Calculated properties

Crystal & Space group & Case & Theory & Result \\
\hline
orthorhombic ordered Rb₀.₅K₀.₅C & Pnma & - & PBEsol & lowest optical phonon at the zone centre (negative if imaginary) 49.84 cm⁻¹ \\
monoclinic Cs₃BAs₂ (110) & C2/c & 13.5 Å film & HSE06 & mean distance to the nearest neighbour 2.673 Å; distance between the film's outermost nuclei 11.82 Å; shortest distance between two atoms 1.866 Å \\
orthorhombic CoPTe (010) & Pca2₁ & 11.6 Å film & LAK & electron affinity 4.39 eV \\
YAgOSe & R-3m & Cl substituting for Se, 1 in 8 & r2SCAN & lattice constant a 3.922 Å; lattice constant c 33.73 Å; mean distance from the doped site to its 10 nearest neighbours 2.991 Å; change in volume per atom 0.382 % \\